{"formula": "a-InGaZnO₄ (cooling rate 3 K/ps)", "case": "O atom (bonded to 2 In, 1 Ga and 1 Zn; 3.52 Å from the defect) at interstitial H (charge -1; as H on metal; nearest metals In at 1.9 Å, In at 2.0 Å, Ga at 2.7 Å, Ga at 2.8 Å and Zn at 3.0 Å)", "xc": "r2SCAN", "remark": "not checked against measurements; a learned potential made the glass; usually not the lowest form at this charge; without the cell's charged background, about 0.2 eV higher per unit of positive charge; with the core hole its sign may differ", "initial-state O 1s binding-energy shift (relative to its element's mean in the defect-free film) [eV]": -0.27, "initial-state O 1s binding-energy shift (relative to the same atom without the defect) [eV]": -0.19}